Computed values

half-Heusler TaCoSn (#216) by r2SCAN meta-GGA (remark: signs depend on the cell's orientation) => Pockels coefficient r$_{41}$ -1.62 pm/V